Crystal; Symmetry; Case; Functional; Result
Ac4CoCl5; C2/m; neutral Ac vacancy (6-fold site), 30-atom cell; DFT-PBEsol; density of states N(E) averaged over approximately EF ± 0.4 eV 0.453 states/eV per atom
alpha-molybdenum diboride; P6/mmm; nitrogen dopant on a boron site (N_B), on 1 of 16 sublattice sites; DFT (LDA); density of states N(E) averaged over approximately EF ± 0.4 eV 0.374 states/eV per atom
VMn2As; Fm-3m; Ge substituting for As, 1 in 8; HLE17; density of states N(E) averaged over approximately EF ± 0.4 eV 0.514 states/eV per atom
LaZrNi4Ga2; P-6m2; Fe substituting for Ni (10-fold site), 25% Fe; DFT (LDA); "density of states N(E) averaged over approximately EF ± 0.4 eV 0.957 states/eV per atom; spin polarization near the Fermi level -26.81 %; total magnetization of the cell 1.76 μ_B; highest spin magnetic moment among all atomic sites 1.758 μ_B"
φ-AgIn₂; I4/mcm; cadmium dopant on a silver site (Cd_Ag), on 1 of 8 sublattice sites; DFT-r2SCAN; density of states N(E) averaged over approximately EF ± 0.4 eV 0.371 states/eV per atom
Mg₂AuZn₃; R3̄m; lead dopant on a magnesium site (Pb_Mg), 25% Pb doping; DFT-PBEsol; density of states N(E) averaged over approximately EF ± 0.4 eV 0.295 states/eV per atom
Ti₃MoAl₂; Cmmm; -; DFT-PBEsol; density of states N(E) averaged over approximately EF ± 0.4 eV 0.626 states/eV per atom
Nb₄Cr₄CN₃; Amm2; neutral interstitial oxygen (Oᵢ), 24-atom supercell; DFT (LDA); density of states N(E) averaged over approximately EF ± 0.4 eV 0.390 states/eV per atom
HfPt₄In; P2₁/m; -; DFT-HSE06; density of states N(E) averaged over approximately EF ± 0.4 eV 0.243 states/eV per atom
A15 niobium-three-tin; Pm3̄n; -; HISS; density of states N(E) averaged over approximately EF ± 0.4 eV 0.905 states/eV per atom
RuCo₂Ni₃Al₆; P2/m; indium dopant on an aluminum site (In_Al) (site 2 of 3), 16.7% In doping; DFT-PBEsol; "density of states N(E) averaged over approximately EF ± 0.4 eV 0.449 states/eV per atom; spin polarization near the Fermi level 4.27 %; total magnetization of the cell 0.788 μ_B; highest spin magnetic moment among all atomic sites 0.395 μ_B"
InAu₂Sb; P6̄m2; -; DFT-HSE06; density of states N(E) averaged over approximately EF ± 0.4 eV 0.297 states/eV per atom